DFT results

We ran r2SCAN+rVV10 on the clean Ir(111) surface after uptake of 11.8 F atoms/nm² (0.76 nm² cell) (remark: from a provisional projection) and found that its mean F-Ir ICOHP for added F bonded to 1 Ir is -4.39 eV and its mean ICOBI per F–Ir bond, added F with 1 Ir neighbours is 0.50.